DFT results

According to r2SCAN+rVV10, AcCuSb₂ (space group No. 129) has a formation energy of -0.8 eV/atom. According to DFT (r2SCAN), LaPt2Ga2 (space group P4/nmm) has a formation energy of -1.1 eV/atom.